formula	symmetry	experimental value	method	result
Bi3Al2Te3I2Br7	Cm	-	r2SCAN+D4	D_calc 4.92 g cm⁻³; energy above the lowest-energy combination of other phases 23 meV/atom
Be3Al2Si5C8	P3m1	-	r2SCAN	D_calc 3.04 g cm⁻³; energy above the lowest-energy combination of other phases 55 meV/atom; E_coh per atom 5.94 eV/atom
Fe4(PO4)3(OH)3	C2/c	-	r2SCAN+U	net magnetic moment μ 0.0 Bohr magnetons per atom
Na6Si2O7	C2/m	Na6Si2O7 (phase not stated): formation enthalpy = -3583 kJ/mol (298 K)	a learned potential, on a structure that the potential relaxed and DFT didn't	equilibrium volume V0 from ML force field relaxation only (no DFT relaxation) 14.29 A^3/atom; formation energy from a machine-learning potential on its own relaxed structure without DFT relaxation -2.402 eV/atom; ΔE_MLIP vs. competing phases (MLIP-relaxed, not DFT-relaxed) 96 meV/atom